Simulation summary

gaseous ClNO2, name: nitryl chloride | ωB97M-V//ωB97X-D3(BJ) | change in cation energy upon optimization from the neutral structure to loosely bound fragments: -1.43 eV | change in the anion's energy on relaxing from the neutral's geometry (the anion is much stretched): -1.95 eV
single N impurity on a lattice site in the uppermost plane of the stepped (321) surface of Mo, off-site relaxation of N | r2SCAN+rVV10 on rescaled rev-vdW-DF2 geometries (remark: the same calculation in rev-vdW-DF2 missed its lab check on pure metals; metastable, as the impurity lies lower away from the site) | E_subst for N replacing Mo, with μ(N) = E(NH3, gas) − (3/2)E(H2, gas) and μ(Mo) = E(solid Mo) per atom: -0.37 eV | energy of the impurity at this site relative to the same kind of site 4.0 Å deep (negative means more stable here): -2.97 eV
gaseous SiMe2Br⁺, singlet, cation of: bromodimethylsilicon | ωB97X-D3(BJ) | distance between the central Si atom and a coordinating C atom: 1.820 Å | Si–Br distance: 2.119 Å | Br–Si–C valence angle: 118 degrees | C–Si–C valence angle: 123 degrees
gaseous Hf(MeCp)Me(OMe), name: methoxo(methyl)(methylcyclopentadienyl)hafnium | binary-encounter-Bethe (BEB) theory on Hartree-Fock orbitals with an ωB97M-V threshold (remark: not checked against measurements; Hartree-Fock's electronic state may differ from DFT's) | total electron-impact ionization cross section Q_ion(8 eV): 0.601 Å² | total electron-impact ionization cross section Q_ion(10 eV): 1.35 Å² | total electron-impact ionization cross section Q_ion(12 eV): 2.70 Å² | total electron-impact ionization cross section Q_ion(15 eV): 5.11 Å² | total electron-impact ionization cross section Q_ion(20 eV): 10.3 Å² | total electron-impact ionization cross section Q_ion(30 eV): 17.9 Å²
gas-phase reaction [MnCl2]2 → 2 MnCl2 | ωB97M-V//PBE0-D3(BJ) (remark: not checked against measurements; spin-contaminated; a ground state's spin is unsure) | Δ_dissH(298 K): 149.2 kJ/mol | reaction free energy at 298 K and 1 bar: 101 kJ/mol | reaction free energy at 500 K and 1 bar: 66 kJ/mol | reaction free energy at 700 K and 1 bar: 32 kJ/mol
atomic hydrogen (one atom) on a pristine freestanding monolayer h-BN nanosheet | transition-state theory on RPBE-D3(0) on r2SCAN+rVV10 geometries (remark: not checked against measurements; bonds of the sheet break open; the atom probably desorbs more easily than it passes; rough, by a factor of ten or more; no tunnelling) | log₁₀(k/s⁻¹) for through-sheet barrier crossing from the landing site at 25 °C: -39.4 | log₁₀(k/s⁻¹) for through-sheet barrier crossing from the landing site at 400 °C: -11.2
gaseous IrClBr⁺, cation of: bromochloroiridium | ωB97M-V//ωB97X-D3(BJ) (remark: a ground state's spin is unsure) | spin multiplicity of the lowest electronic state: 5
α-cristobalite SiO2(101) with 4.9 Q3 silanols (single Si-OH) per nm², reaction O-Sn(NMe2)3* + OH → O-Sn(NMe2)2(NMeCH2)* + H2O (hydrogen abstraction by a radical; following O-H* + Sn(NMe2)4 → O-Sn(NMe2)3* + HNMe2; the grafted Sn is bonded to one O of the surface), 1.63 nm² surface cell | transition-state theory on r2SCAN+rVV10 (remark: not checked against measurements; depends on whether the radical takes a hydrogen bond; the products lie above the transition state; the surface has already gained unpaired spins) | common logarithm of the rate constant in s⁻¹ for the adsorbed reactant to cross the barrier at 100 °C: 4.2 | common logarithm of the rate constant in s⁻¹ for the adsorbed reactant to cross the barrier at 200 °C: 5.9 | common logarithm of the rate constant in s⁻¹ for the adsorbed reactant to cross the barrier at 300 °C: 7.0 | common logarithm of the rate constant in s⁻¹ for the adsorbed reactant to cross the barrier at 400 °C: 7.8
the gas-phase oxidative addition Pt(CH3)2(CO) + Si2H6 → Pt(SiH3)2(CH3)2(CO) | transition-state theory with Eckart tunneling on r2SCAN-D4//ωB97X-D3(BJ) (remark: the same calculation in ωB97M-V missed its lab check on rates; overstated, as the saddle lies below the reactants; may be far slower at low pressure) | common logarithm of the high-pressure limiting rate coefficient in cm³ molecule⁻¹ s⁻¹ at 100 °C: -9.5 | common logarithm of the high-pressure limiting rate coefficient in cm³ molecule⁻¹ s⁻¹ at 200 °C: -9.7 | common logarithm of the high-pressure limiting rate coefficient in cm³ molecule⁻¹ s⁻¹ at 300 °C: -10.3 | common logarithm of the high-pressure limiting rate coefficient in cm³ molecule⁻¹ s⁻¹ at 400 °C: -10.9
gaseous SnCl3(NSi2H6), name: trichloro(disilylamido)tin | ωB97M-V//ωB97X-D3(BJ) | N 2p character of the orbital vacated on vertical ionization: 66 % | H 1s character of the orbital vacated on vertical ionization: 26 % | √⟨r²⟩ of the orbital emptied upon vertical ionization: 1.9 Å
the Σ9 (221)[1-10] symmetric tilt grain boundary in diamond-cubic Si | PBEsol (remark: not checked against measurements) | grain boundary energy: 0.182 J m-2
one Bi atom on free-standing graphene with a divacancy rebuilt as three pentagons and three heptagons | RPBE on r2SCAN+rVV10 geometries (remark: the same calculation in r2SCAN+rVV10 missed its lab check) | Eb at the lowest-energy site, relative to the free atom (positive = bound): 0.21 eV | transition-state energy for penetration relative to the free atom: 8.28 eV | relative energy of the deepest site (zero: adatom on pristine sheet): -0.33 eV | energy at the through-sheet saddle point with respect to an adatom on the defect-free sheet: 8.17 eV